Calculated properties

| Compound | System | Method | Remark | Total number of ruptured back bonds in the cell |
|---|---|---|---|---|
| initially bare Ni(111), after adsorbing 14.4 H per nm² | 0.62 nm² cell | r2SCAN+rVV10 | - | 0.0 |
| a rearranged form of amorphous SiO2 with OH, after adsorbing 5.5 HF per nm² | 1.45 nm² cell | r2SCAN+rVV10 | a rebuilt layer, which a real surface needn't reach; one patch of a glass that a learned potential made | 6 |
| initially bare Cu(111), after adsorbing 4.6 I per nm² | 0.66 nm² cell | r2SCAN+rVV10 | - | 0.0 |
| initially bare β-Si$_3$N$_4$(10$\bar{1}$0) surface after substitution of 3 F for each of 6.0 N atoms per nm² | cell area 1.32 nm² | r2SCAN+rVV10 | a rebuilt layer, which a real surface needn't reach | 11 |
| fluorinated α-Al2O3(0001), with 15.3 bridging F per nm², after adsorbing 2.9 HF per nm² | 1.37 nm² cell | r2SCAN+rVV10 | a rebuilt layer, which a real surface needn't reach | 5 |
| initially bare TiN(100), after adsorbing 22.4 H per nm² | 0.71 nm² cell | r2SCAN+rVV10 | a rebuilt layer, which a real surface needn't reach | 12 |
| amorphous HfO2 with 6.7 OH per nm², after adsorbing 3.3 HCl per nm² | 1.20 nm² cell | r2SCAN+rVV10 | a rebuilt layer, which a real surface needn't reach; one patch of a glass that a learned potential made | 2 |
| F-covered Al(110) at a coverage of 26.7 F atoms/nm², starting from the clean surface | cell area 0.90 nm² | r2SCAN+rVV10 | a rebuilt layer, which a real surface needn't reach | 41 |